Q: What does rev-vdW-DF2 give for an isolated sheet of NbTeSeI2 (#12) (1-layer slab)?
A: The electron affinity (EA) is 4.02 eV.

Q: What does r²SCAN give for a neutral O-site vacancy (next to 1 Cu and 3 Ga) in CuInGa4O8 (#216) (supercell size: 28 atoms, reference: pure elements)?
A: The E_f is 4.40 eV.